Computed values

[HSE] N_O + H near the interface of amorphous Al2O3 on amorphous InGa3Zn2O8, 6.3 Å from interface 1 on the amorphous InGa3Zn2O8 side (remark: one site in one model; a metastable level; the glass itself may hold the carrier; includes a wider rearrangement of the stack; this method missed its lab check): Et − Ev (+2/+1), a-InGa3Zn2O8 = 2.35 eV